Calculated properties

* tetragonal HfZrMoPt [P4mm, #99]: r2SCAN states at the Fermi level 0.63 per eV per atom
* tetragonal Cr2MnGeN [I4/mcm, #140]: r2SCAN states at the Fermi level 0.52 per eV per atom